Si, In–Ni complex (In_Si–Ni_i), charge 0, spin 1/2, about Cs symmetry, nucleus: Ni with 5 Si at 2.27 to 2.37 Å and 1 In at 2.53 Å, part of the defect and with the most spin
functional: r²SCAN on HSE06 geometries
remark: transition-metal guests' couplings missed their lab check; the orbital term is left out, and may be large
axial ⁶¹Ni hyperfine coupling b (A∥ = a + 2b): 22.9 MHz

zinc blende GeSi (space group F-43m), substitutional Ni impurity at the Si site (Ni_Si), an ordered alloy, charge +1, spin 1/2, about C3v symmetry, nucleus: Ni with 4 Ge at 2.31 to 2.35 Å, part of the defect and with the most spin
functional: PBEsol on HSE06 geometries
remark: transition-metal guests' couplings missed their lab check; sensitive to the k-mesh; rough, as it's sensitive to the k-mesh; the orbital term is left out, and may be large
axial ⁶¹Ni hyperfine coupling b (A∥ = a + 2b): -23.8 MHz